Computed values

We ran DFT (r2SCAN) on cubic SrSi2 (0 0 1) (9.7 Å slab) and found that its work function is 3.58 eV.

When the (001) surface of HfZrN2 (Pmmn) (16.5 Å film) is calculated with DFT-PBE, the work function is 3.43 eV.

When the (001) surface of W3Mo4 (C2/m) (15.7 Å film) is calculated with DFT-PBE, the work function is 3.80 eV.

When an atomically thin sheet of TiSSe (P3m1, No. 156) (2-layer) is calculated with PBE+D3(BJ) (remark: doubtful), the work function is 5.52 eV.

We ran DFT-PBE on tetragonal YBa2Cu3O6 (1 0 1) (7.4 Å slab) and found that its work function is 4.07 eV.

We ran DFT-PBEsol on L10 NiFe (1 1 0) (7.0 Å slab) and found that its work function is 4.73 eV.

We ran DFT-PBE on the (1 1 0) surface plane of Fe2CoNi intermetallic (P4/mmm, No. 123) (6.1 Å slab) and found that its work function is 4.47 eV.

When PtPdSe2S2 (0 0 1) (P2_1/c, No. 14) (8.4 Å slab) is calculated with DFT-PBE, the work function is 5.09 eV.